Within SOGGA11, InTi4GeN2 (space group #187) is found to have a computed bandgap of 0.0 eV. Within DFT (PBEsol), MgBeZn2O4 (space group I-42m) is found to have a hole effective mass (harmonic mean over directions) of 0.829 m_0, a G_Hill of 57.84 GPa, an E_VRH of 154.1 GPa, a c11 of 203.9 GPa and a c12 of 127.0 GPa. Within DFT (PBEsol), yavapaiite-type HfBaP2O8 (ε_[001] = -0.75%, uniaxial) (remark: without LO-TO splitting) is found to have a maximum zone-center phonon frequency (no LO-TO splitting) of 1176 1/cm. ZnRhMg (space group #189) was studied in DFT (PBEsol), where its formation energy per atom equals -0.3 eV per atom. ordered Mg0.5Zn0.5S0.5Se0.5 (space group #160) (biaxially strained by -0.8% in the (10-10) plane) was studied in optB86b-vdW+U, where its computed bandgap equals 2.1 eV. CaMg2BN3 (space group #194) (biaxially strained by -0.5% in the (0001) plane) was studied in r2SCAN meta-GGA (remark: without LO-TO splitting), where its maximum zone-center phonon frequency (no LO-TO splitting) equals 1793 1/cm. Ga2BiSb (space group P-4m2) was studied in DFT-LDA, where its computed bandgap equals 0.0 eV. MoTiS4 (space group #160) was studied in HSE06+D3(BJ), where its formation energy per atom equals -1.2 eV per atom. AuRb3I2 (space group #139) was studied in PET-OMat-S (machine-learned potential) (remark: without LO-TO splitting), where its maximum zone-center phonon frequency (no LO-TO splitting) equals 73 1/cm. ZnNiRuY2 (space group #44) (biaxially strained by -2% in the (001) plane) was studied in DFT (PBEsol), where its lowest zone-center optical phonon frequency (negative if imaginary) equals 101.8 1/cm. Cu3Hg2Ti (space group #164) was studied in HSE06 hybrid DFT, where its density of states within about 0.2 eV of the Fermi energy equals 0.326 states/eV per atom. ordered TlGaS1.5Se0.5 (space group #8) was studied in r2SCAN+rVV10, where its computed bandgap equals 1.8 eV.